Calculated properties

When the reaction O-H* + Ta(NMe2)5 → O-Ta(NMe2)4* + HNMe2 (first ligand exchange) on hydroxylated (0001) surface of α-Al2O3 with a bridging OH density of 15.3 nm⁻² (periodic surface cell, 1.37 nm²) is calculated with HSE06-D3(BJ)//r²SCAN+rVV10 (remark: r2SCAN+rVV10 missed its lab check on barriers), the barrier height referenced to the adsorbed state is 1.37 eV, the ETS relative to separated reactants is 0.34 eV and the reverse barrier from the adsorbed products is 0.11 eV.

We ran r²SCAN+rVV10 on the ligand transfer F* + HCl → Cl* + HF, which hands Cl to a top Hf atom (originally bonded to 5 F and 3 O) on fluorinated monoclinic HfO2(-111), with 18.3 F per nm² (1.31 nm² cell) (remark: this method missed its lab check on barriers; no saddle was found; the ligand ends on another atom; the starting site has a lower form; the surface is metastable, as it has a lower form) and found that its E(TS) − E(adsorbed state) is 0.86 eV.

When the reaction AcOH → C2H3O2* + H* (by C-H scission; AcOH = acetic acid) on clean Pt(111) (simulation cell cross-section 1.07 nm²) is calculated with optB88-vdW//r²SCAN+rVV10 (remark: r2SCAN+rVV10 missed its lab check on barriers; its electronic state is in doubt), the surface reaction barrier starting from the adsorbed state is 1.15 eV and the ETS relative to the separated reactants is 0.46 eV.

We ran HSE06-D3(BJ)//r²SCAN+rVV10 with a CCSD(T) cluster correction on the reaction Si2H5* + H* → SiH2* + SiH4(g) (elimination from an adsorbed fragment; the group's SiH3 leaves with the other site's H, and its Si atom bonds to that site) at two bonded surface atoms (Si-Si2H5 and Si-H) on otherwise hydrogen-terminated Si(110) surface (slab area 1.25 nm² per cell) (remark: not checked against measurements; a lower path may exist) and found that its activation energy Ea is 3.09 eV and its reverse barrier from the adsorbed products is 1.53 eV.

We ran r²SCAN+rVV10 on the reaction Cl* + H* → HCl(g) (recombinative desorption) at neighbouring atoms of two dimers in one row (Ge-Cl and Ge-H) on otherwise clean Ge(001)-2×1, with one C atom as the first atom's partner in its dimer (2.56 nm² cell) (remark: this method missed its lab check on barriers) and found that its barrier height is 1.67 eV and its reverse barrier from the adsorbed products is 0.15 eV.

We ran HSE06-D3(BJ)//r²SCAN+rVV10 on the reaction O-H* + Ru(PhEt)(Et-chd) → O-Ru(Et-chd)(PhEt·H)* (Ru(PhEt)(Et-chd) = (1-ethyl-1,4-cyclohexadiene)(ethylbenzene)ruthenium) on hydroxylated monoclinic ZrO2(-111), with 4.5 bridging OH per nm² (1.33 nm² cell) (remark: r2SCAN+rVV10 missed its lab check on barriers; a higher saddle may lie on the way; a lower path may exist) and found that its surface reaction barrier starting from the adsorbed state is 2.24 eV and its ETS relative to the separated reactants is 0.89 eV.

We ran ωB97M-V//r²SCAN+rVV10 on the etch step HF(g) → F (on 1 Ti) + H (on 1 O) (HF splitting its H-F bond, starting over Ti and O) on hydroxylated anatase TiO2(001), with 4.7 terminal OH per nm² (1.28 nm² cell) (remark: not checked against measurements) and found that its E(TS) − E(adsorbed state) is 0.23 eV, its transition state energy with respect to the separated reactants is -0.10 eV and its backward reaction barrier is 0.48 eV.

When the reaction SnCl2(g) + H* → SnHCl2* (insertion in a surface bond) at a surface Ge atom next to Si on hydrogen-terminated Si(001)-2×1 surface (slab area 2.36 nm² per cell) is calculated with rev-vdW-DF2//r²SCAN+rVV10 (remark: not checked against measurements), the E_act (adsorbed reactants → TS) is 1.41 eV, the TS energy relative to isolated reactants is 0.77 eV, the ΔE‡_rev is 1.27 eV and the overall reaction barrier, taken as the largest uphill energy difference from any earlier to any later state is 1.41 eV.

When the etch step (*O)2(*S)SiF + HF(g) + H2O(g) → (*O)2SiF2 + *SH + H2O(g) (HF breaking the Si-S back bond, with H2O as the proton's relay; S in place of one of the site's O neighbours) on hydroxylated α-cristobalite SiO2(101) (4.9 OH/nm², single silanols) (supercell cross-section 1.63 nm²) is calculated with RPBE//r²SCAN+rVV10 (remark: r2SCAN+rVV10 missed its lab check on barriers), the E_act (adsorbed reactants → TS) is 1.31 eV, the TS energy relative to isolated reactants is 0.67 eV, the reverse barrier from the adsorbed products is 0.11 eV and the max(E_later − E_earlier) over all pairs of states on the reaction pathway, desorption included is 1.31 eV.

When the reaction TiCl4 → TiCl3* + Cl* (dissociative adsorption) on clean W(110) (periodic surface cell, 1.13 nm²) is calculated with r²SCAN+rVV10 (remark: this method missed its lab check on barriers; a lower path may exist; no saddle was found), the activation barrier from the start of the path is 0.00 eV.

We ran r²SCAN+rVV10 on the reaction [C4H9O3P]H* + Ru(EtCp)2 → [C4H9O3P]Ru(EtCp)* + EtCpH (Ru(EtCp)2 = bis(ethylcyclopentadienyl)ruthenium) at a full inhibitor layer of butylphosphonic acid (bound by BuPO3H2 + OH* → PC4H10O3* + H2O; 1.4 per nm²) on W native oxide, modeled as a-WO3 with 4.1 OH/nm² (simulation cell cross-section 1.46 nm²) (remark: not checked against measurements; its electronic state is in doubt; may be too low, as electrons probably enter the slab's coarsely sampled conduction band; one patch of a glass that a learned potential made) and found that its surface reaction barrier starting from the adsorbed state is 2.50 eV.

When the ligand transfer F* + SiCl4 → Cl* + SiFCl3, which hands Cl to a top Si atom (originally bonded to 3 N and 1 F) on β-Si3N4(0001) surface terminated with 6.0 F and 6.0 NH per nm² (1.50 nm^2 surface supercell) is calculated with rev-vdW-DF2//r²SCAN+rVV10 (remark: r2SCAN+rVV10 missed its lab check on barriers), the E(TS) − E(adsorbed state) is 2.30 eV, the transition state energy with respect to the separated reactants is 1.98 eV, the reverse barrier from the adsorbed products is 2.20 eV and the largest cumulative energy rise from any state to a later one on the reaction and desorption pathway is 2.30 eV.

We ran RPBE//r²SCAN+rVV10 on the reaction Hf(NEtMe)4 → C12H31HfN4* + H* (by C-H scission, with the H going to the surface's N; Hf(NEtMe)4 = tetrakis(ethylmethylamido)hafnium) on clean TiN (100) facet (simulation cell cross-section 1.16 nm²) (remark: r2SCAN+rVV10 missed its lab check on barriers; crowded by its periodic images) and found that its surface reaction barrier starting from the adsorbed state is 1.43 eV and its ETS relative to the separated reactants is 2.82 eV.

We ran rev-vdW-DF2//r²SCAN+rVV10 on the reaction N-H* + AlBr3 → N-AlBr2* + HBr (first ligand exchange) on AlN(10-10) with adsorbed NH2 (one per top Al) and H (one per top N) (periodic surface cell, 0.93 nm²) (remark: r2SCAN+rVV10 missed its lab check on barriers) and found that its barrier height referenced to the adsorbed state is 0.50 eV, its ETS relative to separated reactants is -1.65 eV, its reverse barrier from the adsorbed products is 0.58 eV and its max(Ej − Ei) over all states i and later states j of the reaction path, including the desorbed state is 1.30 eV.

We ran optB88-vdW//r²SCAN+rVV10 on the reaction Mo(NtBu)2(NMe2)2 → Mo(NtBu)(NMe2)2* + NtBu* (Mo(NtBu)2(NMe2)2 = bis(tert-butylimido)bis(dimethylamido)molybdenum) on clean Mo(110) (simulation cell cross-section 1.54 nm²) (remark: r2SCAN+rVV10 missed its lab check on barriers) and found that its surface reaction barrier starting from the adsorbed state is 0.43 eV and its ETS relative to the separated reactants is -4.22 eV.

When the reaction SiH2I2(g) → SiH2I* + I* (dissociative adsorption) at two bonded surface atoms (bare Ge and bare Ge) on otherwise H-passivated Ge(110) surface (periodic surface cell, 1.36 nm²) is calculated with RPBE//r²SCAN+rVV10 (remark: r2SCAN+rVV10 missed its lab check on barriers), the barrier height referenced to the adsorbed state is 0.23 eV, the ETS relative to separated reactants is 0.44 eV, the backward reaction barrier is 1.20 eV and the energetic span of the reaction path (largest rise from any state to a later one) is 0.44 eV.